First-principles data

crystal & symmetry & method & calculated direct gap E$_{g}$,dir [eV] \\
\hline
TlBr$_{2}$I & P6$_{3}$/mmc, No. 194 & rSCAN & 2.150 \\